Simulation summary

| Formula | Space group | System | Functional | Remark | Result | experimental value |
|---|---|---|---|---|---|---|
| ordered W0.5Mo0.5Te2 | Cm | ultrathin sheet, 1 layer thick | DFT (PBEsol) | doubtful: it includes the strain energy of another functional's geometry | formation energy -0.12 eV/atom | - |
| Cu | Fm-3m | neutral Cu vacancy, 27-atom cell, from the pure elements | DFT (PBEsol) | - | formation energy 1.14 eV | Cu (fcc, Fm-3m): vacancy formation energy 1.24 eV (positron annihilation) |
| Cu2TlSe2 | I4/mmm | S substituting for Se, 25% S | LAK | - | density of states within about 0.4 eV of the Fermi level 0.514 states/eV per atom | - |
| RbYCdAs2 | Cmc21 | (010) surface, 22.5 Å film | PBE0@PBE | - | computed band gap 1.66 eV | - |
| TiMoN (110) surface | I41md | film 4.4 angstroms in thickness | DFT (PBEsol) | - | density of states within about 0.2 eV of the Fermi level 1.015 states/eV per atom | - |
| VGeO4 | Cmmm | - | DFT (PBEsol) | - | lowest optical phonon at the zone centre (negative if imaginary) 137.3 cm⁻¹ | - |
| Mg12Zn4Te15I | R3m | - | revTPSS | - | computed widest gap near the Fermi level 2.120 eV; computed gap between filled and empty levels 0.000 eV | - |
| MoSSe | P-3m1 | - | PET-OMat-S+D3(BJ) (machine-learned potential) | - | formation energy -0.84 eV/atom | - |
| chromium (001) surface | Im-3m | film 4.2 angstroms in thickness | DFT (r2SCAN) | doubtful | computed band gap 0.00 eV | bulk Cr (bcc, Im-3m): band gap 0 eV (a metal, no gap) |
| CoNi3GeSi3 | Pm | - | DFT (PBE) | doubtful: it includes the strain energy of another functional's geometry | formation energy -0.44 eV/atom | - |
| ordered Sn0.5Si0.5O2 | P-421m | - | r2SCAN+rVV10 | doubtful: it includes the strain energy of another functional's geometry | formation energy -2.40 eV/atom | - |
| MnCo2 | P-3m1 | (0001) surface, 17.6 Å film | WC | doubtful | work function 4.68 eV | - |
| BiSbTe3 | R3m | ultrathin sheet, 1 layer thick | PBE+D3 | - | electron affinity 4.42 eV | - |
| Y3ScGaInN6 | Cm | - | DFT (PBEsol) | - | formation energy -1.24 eV/atom | - |
| WC-type molybdenum monocarbide (11-20) surface | - | film 7.3 angstroms in thickness | PET-OMat-S (machine-learned potential) | - | surface energy 3.45 J/m2 | - |
| Li4Mg2SiSn | Cmm2 | neutral Si vacancy defect (Vac_Si), 32-atom supercell, referenced to the pure elements | LAK | doubtful: it includes the strain energy of another functional's geometry | formation energy 1.75 eV | - |
| In2GaAlO4 | P-3m1 | Sn substituting for Ga (Sn_Ga), substituted fraction x = 1/4 | DFT (PBEsol) | - | computed gap between filled and empty levels 0.000 eV; computed widest gap near the Fermi level 0.417 eV | - |
| ordered AlSe0.5S0.5 | R3m | - | DFT (LDA) | - | computed smallest direct gap 2.336 eV | - |
| ordered Zr0.5Ti0.5N (11-20) surface | P-6m2 | film 9.1 angstroms in thickness | DFT (PBEsol) | - | surface energy 2.79 J/m2 | - |
| Pb2Si3C5 | C2 | neutral C vacancy defect (Vac_C) (site 2 of 3), periodic cell with 30 atoms | HSE06@PBE | - | computed widest gap near the Fermi level 1.012 eV; computed gap between filled and empty levels 0.479 eV | - |
| Fe3CoNi3 (100) surface | Imm2 | film 4.9 angstroms in thickness | DFT (PBEsol) | - | magnetic moment 1.72 μB/atom | - |
| monoclinic zirconia (010) surface | P21/c | film 10.5 angstroms in thickness | DFT (LDA) | - | electron affinity 1.89 eV | ZrO2 (phase not stated): electron affinity 2.5 eV |
| CsRbFCl (110) surface | P4mm | film 12.6 angstroms in thickness | DFT (PBE) | - | surface energy 0.08 J/m2 | - |
| CoAuSi2 | Pmn21 | - | DFT (PBEsol) | - | density of states within about 0.2 eV of the Fermi level 0.350 states/eV per atom | - |
| AuGaPAs (11-20) surface | R3m | film 3.9 angstroms in thickness | DFT (PBE) | - | density of states within about 0.2 eV of the Fermi level 0.420 states/eV per atom | - |
| ordered In0.5Ga0.5Bi (001) surface | P-4m2 | film 19.0 angstroms in thickness | DFT (PBEsol) | doubtful: it includes the strain energy of another functional's geometry | surface energy 0.32 J/m2 | - |
| Al7P3As2Sb2 | R3m | neutral As vacancy (site 2 of 2), 56-atom cell | DFT (r2SCAN) | - | computed gap between filled and empty levels 0.000 eV | - |
| TiZrSnSiO8 | P-1 | - | optB88-vdW | - | formation energy -2.81 eV/atom | - |
| Ni2CuAl3 | Cmmm | (010) surface, 6.1 Å film | DFT (PBE) | - | work function 4.53 eV | - |
| LuAu2In | Fm-3m | Mg substituting for In, 1 in 8 | DFT (r2SCAN) | - | substitution energy -0.53 eV | - |
| MgCdHf2Re4Fe4 | P1 | - | DFT (r2SCAN) | doubtful: it includes the strain energy of another functional's geometry | formation energy 0.03 eV/atom | - |
| In4P2AsSb (010) surface | Cm | film 6.4 angstroms in thickness | DFT (PBEsol) | - | electron affinity 4.60 eV | - |